Compound & Space group & System & Functional & Remark & Result \\
\hline
Ca2SiCO6 & R32 & - & DFT (PBE) & - & theoretical minimum direct band gap 3.983 eV \\
hexagonal TiCo₆Ge₄Si₂ & P6̄m2 & - & PET-OMat-S (machine-learned potential) & - & Hill shear modulus 105.4 GPa; Young's modulus (Voigt–Reuss–Hill average) 264.4 GPa; c11 299.0 GPa; c12 94.14 GPa; c13 104.0 GPa; c33 435.2 GPa \\
trigonal CdZn₅O₆ & P3m1 & at 16 GPa & r2SCAN+rVV10 & - & theoretical minimum direct band gap 0.461 eV \\
Ga5AlN6 & Cm & -3.6% biaxial strain in the (001) plane, other dimensions held & DFT (PBE) & - & theoretical band gap 2.83 eV \\
C11b WSi₂ & - & +2% uniaxial strain along [001] & PET-OMat-S (machine-learned potential) & - & lowest zone-centre optic mode frequency (negative when imaginary) 254.0 cm^-1 \\
InGaS3 & P63/mmc & - & PET-OMAD-S (machine-learned potential) & - & Hill shear modulus 25.06 GPa; Young's modulus (Voigt–Reuss–Hill average) 67.77 GPa; c11 104.5 GPa; c12 79.15 GPa; c13 47.37 GPa; c33 130.4 GPa \\
Mg3Zn5O8 & P3m1 & -1% biaxial strain in the (11-20) plane & DFT (PBEsol) & - & harmonic mean of the directional hole effective masses 0.775 mₑ; strain energy per atom 1.406 meV atom⁻¹; average in-plane stress (tensile positive) -1.707 GPa \\
CdMnTe2 & I-42d & - & PET-OMat-S (machine-learned potential) & not the ground state & relative energy E_rel (reference: P3̄m1 structure) -113.5 meV atom⁻¹ \\
Pb2ZrTiO6 & Amm2 & -1% uniaxial strain along [010] & DFT (PBE) & doubtful & harmonic mean of the directional hole effective masses 0.602 mₑ \\
Sr2HfRuO6 & I4/m & - & SCAN & - & near-Fermi-level density of states (DOS, window half-width ≈ 0.2 eV) 0.270 states/eV per atom; spin polarization P close to the Fermi level -100 %; maximum local spin moment 1.445 Bohr magnetons \\
monoclinic ordered SnS₀.₂₅Se₀.₂₅Te₁.₅ & Pm & - & rev-vdW-DF2 & - & formation energy -0.17 eV per atom \\
Rb2CrF6 & Fm-3m & +3% biaxial strain in the (001) plane & revTPSS & doubtful: the average over energy may be far from the value at the Fermi level itself, and can even change the other way & near-Fermi-level density of states (DOS, window half-width ≈ 0.2 eV) 0.693 states/eV per atom \\
orthorhombic AgCuIn & Imma & - & DFT (PBEsol) & - & theoretical band gap 0.00 eV \\
cubic Ca₂Ge & - & +1.5% biaxial strain in the (001) plane & DFT (PBE) & - & theoretical band gap 0.56 eV \\
cubic TiGe & F4̄3m & - & DFT (PBEsol) & without LO-TO splitting & highest-frequency Γ mode without LO–TO splitting 252 cm^-1 \\
cubic Ce₃In & Pm3̄m & +0.75% biaxial strain in the (110) plane & DFT (PBEsol) & - & net magnetization 0.55 μB/atom \\
Sr2TiBiO6 & Fm-3m & - & DFT (PBEsol) & - & mass per unit volume 6.329 g/cm³; avg. NN distance rNN 2.156 Å; cell length a 8.214 Å; mean bond length between the Ti site and its 6 nearest neighbours 1.939 Å \\
hexagonal ZrWN₂ & P6̄ & -3% biaxial strain in the (0001) plane & rVV10 & - & near-Fermi-level density of states (DOS, window half-width ≈ 0.4 eV) 0.156 states/eV per atom \\
tetragonal Cd₃SnTe₄ & P4/mmm & - & DFT (PBE) & - & volume 29.7 Å^3/atom \\
hexagonal ordered Sn₀.₅Ge₀.₅ & P6₃mc & - & PW91 & doubtful: it includes the strain energy of another functional's geometry & relative energy E_rel (reference: I4̄m2 structure) -167.4 meV atom⁻¹ \\
rhombohedral CdSiN₂ & R3m & on the lattice of ZnSiN2 & DFT (PBE) & without LO-TO splitting & highest-frequency Γ mode without LO–TO splitting 1197 cm^-1 \\
monoclinic In₂GeSiO₇ & Cm & - & DFT (PBE) & - & volume 12.9 Å^3/atom \\
rhombohedral GeS & R3m & - & DFT (PBE) & without LO-TO splitting & highest-frequency Γ mode without LO–TO splitting 207 cm^-1 \\
trigonal PbMnPAs & P3m1 & - & DFT (PBEsol) & - & volume 20.2 Å^3/atom \\
orthorhombic Ti₃GeO₈ & Cmmm & +1.2% biaxial strain in the (010) plane & rigid-ion Morse (force field) & - & volume 10.4 Å^3/atom \\
rhombohedral In₆AlP₄As₃ & R3m & +1% uniaxial strain along [0001] & r2SCAN meta-GGA & - & theoretical minimum direct band gap 0.618 eV \\
rhombohedral ZnSiN₂ & R3m & - & PBE+D3(BJ) & - & formation energy -0.59 eV per atom \\
trigonal GeTaCSn & P3m1 & - & MACE-MPA-0 (machine-learned potential) & - & formation energy 0.62 eV per atom \\
MgNiSe2 & Cm & - & DFT (PBE) & - & net magnetization 0.12 μB/atom \\
tetragonal CaHf₂W₂S₆ & P4/mmm & at 15 GPa & DFT (PBEsol) & - & near-Fermi-level density of states (DOS, window half-width ≈ 0.4 eV) 0.412 states/eV per atom \\
Bi2FeAlO6 & R3 & +1.5% biaxial strain in the (0001) plane & SCAN & - & net magnetization 0.50 μB/atom \\
monoclinic MnRuP₂ & P2₁/m & -1.5% biaxial strain in the (100) plane & r2SCAN meta-GGA & - & near-Fermi-level density of states (DOS, window half-width ≈ 0.2 eV) 0.370 states/eV per atom \\